Computed values

| compound | system | method | remark | density of states at the Fermi level in cation plane 1 [per eV per cation] | density of states at the Fermi level in cation plane 2 [per eV per cation] | density of states at the Fermi level in cation plane 3 [per eV per cation] | density of states at the Fermi level in cation plane 4 [per eV per cation] | density of states at the Fermi level in cation plane 5 [per eV per cation] | density of states at the Fermi level in cation plane 6 [per eV per cation] |
|---|---|---|---|---|---|---|---|---|---|
| a shorted capacitor of wurtzite Al0.67Sc0.33N (0001) between Mo(110) electrodes | 8 cation planes thick, ordered alloy with zigzag chains of the rarer cation, bcc Mo strained to fit the film, single domain, with Ga in place of all the outermost cations at its top interface, polarized away from the top interface, planes counted from the interface that the polarization points away from | r2SCAN+rVV10 | not checked against measurements; an interface reacted | 0.051 | 0.0042 | 0.00081 | 0.00013 | 0.00025 | 0.0013 |
| shorted capacitor of tetragonal (P4mm) BaTiO3 (001) on SrO-ended SrRuO3(001) and under Au(001) | 17-cation-plane film with TiO2 terminations, cubic-perovskite SrRuO3 and fcc Au matched to the film in-plane lattice, sharp interfaces, single domain, P pointing toward the bottom interface, planes counted from the top | r2SCAN+rVV10 | not checked against measurements | 0.051 | 0.0024 | 0.0046 | 4.7e-05 | 0.00033 | 2.3e-06 |
| shorted FeCAP made of (111)-oriented Pca21 Hf0.5Zr0.5O2 and Ru(0001) electrodes | 6 cation planes thick, ordered alloy, hcp Ru strained to fit the film, abrupt single-domain model, polarization counted from cubic fluorite, with Sc in place of all the outermost cations and 1/2 O removed for each outermost cation at its top interface, polarized away from the top interface, planes counted from the interface that the polarization points away from | r2SCAN+rVV10 | not checked against measurements | 0.039 | 0.0031 | 0.00014 | 0.00029 | 0.0056 | 0.11 |